First-principles data

CsSnSb (R3m) by PET-OMat-S+D3(BJ) (machine-learned potential) → lowest zone-center optical phonon frequency (negative if imaginary) 50.88 cm-1
CrTiSi3C5 (P3m1), -1% biaxial strain in the (0001) plane by r2SCAN+rVV10 → calculated electronic band gap 0.2 eV
InCu$_2$Au$_3$ (P$\bar{6}$m2, No. 187) by r2SCAN meta-GGA (remark: doubtful) → electronic density of states near the Fermi level (within about 0.2 eV) 0.245 states/eV per atom
PbSnBe$_2$Sb$_4$ (I$\bar{4}$, No. 82) by vdW-DF3-opt1 → atomic volume 28 A^3/atom
SnAu$_2$Sr (R$\bar{3}$m, No. 166) by HSE06 hybrid DFT → formation energy from the elements -0.5 eV/atom
MnP-type PtGe (Pnma), +3% biaxial strain in the (001) plane by PET-OMat-S (machine-learned potential) (remark: without LO-TO splitting) → highest optical phonon frequency at Γ 231 cm-1
Fe$_2$Pb$_2$OS$_2$F$_2$ (I4/mmm, No. 139), -3% biaxial (001) strain at constant perpendicular cell length by r2SCAN meta-GGA (remark: doubtful: the run may have ended in a false, metastable or unconverged electronic or spin state) → electronic density of states near the Fermi level (within about 0.2 eV) 0.223 states/eV per atom, spin polarization ratio near the Fermi energy -93.72 %
CsKNaSb (P-3m1) by DFT (PBEsol) → average electron effective mass 0.14 m_0
FeEu$_2$H$_6$ (Fm$\bar{3}$m, No. 225), (001) biaxial strain, ε = +1% by LC-ωPBE → magnetic moment per atom 1.6 μ_B/atom
TaPtCu4 (F-43m) by PET-OMat-S (machine-learned potential) → formation energy from the elements -0.2 eV/atom
TiCaLi$_2$O$_4$ (I$\bar{4}$2m, No. 121) by rigid-ion Morse (force field) → atomic volume 11 A^3/atom
ordered In$_{0.25}$Ga$_{0.75}$P$_{0.5}$As$_{0.5}$ (Amm2, No. 38) by SevenNet-0 (machine-learned potential) (remark: without LO-TO splitting) → highest optical phonon frequency at Γ 323 cm-1
AuHf$_4$C$_2$S (P$\bar{6}$m2, No. 187) by BEEF-vdW → electronic density of states near the Fermi level (within about 0.2 eV) 0.520 states/eV per atom
Bi$_2$Li$_9$Sb (Immm, No. 71) by DFT (PBEsol) → isotropic aggregate V$_S$ 2.303 km/s, Θ$_D$ (elastic) 288.8 K
InTl$_7$S$_4$ (P3m1, No. 156) by MS2 (remark: doubtful: it includes the strain energy of another functional's geometry) → formation energy referenced to the P$\bar{3}$m1 phases of In$_2$S and Tl$_2$S -2.516 meV/atom
Cu$_2$Ru (P$\bar{3}$m1, No. 164) by r2SCAN meta-GGA → lowest zone-center optical phonon frequency (negative if imaginary) 105.3 cm-1, phonon resistivity ρ$_{ph}$ perpendicular to c at T = 300 K 12.86 μΩ cm, phonon-limited electrical resistivity ρ$_c$ at 300 K 16.69 μΩ cm, dimensionless electron–phonon coupling λ$_{el}$-ph 0.544, electronic mean free path at T = 300 K 5.546 nm